First-principles data

Crystal & Symmetry & Case & Functional & Result \\
\hline
InHOSe & P21/m & - & r²SCAN & density 5.111 g/cm³; mean distance to the nearest neighbour 1.640 Å; lattice constant a 6.066 Å; lattice constant b 3.797 Å; lattice constant c 6.359 Å; β of the conventional cell 110.7 ° \\
SnSc$_2$MgO$_6$ & R3, no. 146 & - & SevenNet-l3i5 (machine-learned potential) & shear modulus (Hill average) 73.53 GPa; Young's modulus (Hill average) 190.6 GPa; elastic constant C11 272.6 GPa; elastic constant C12 128.0 GPa; elastic constant C13 96.05 GPa; elastic constant C33 226.7 GPa \\
CBr$_2$Se$_4$ & Pna2$_1$, no. 33 & at 0.5 GPa & HSE06+D3(BJ) & calculated smallest direct gap 2.287 eV \\
ZrSn3O8 & Cm & - & r²SCAN & mean distance from the Sn site to its first shell of neighbours 2.072 Å \\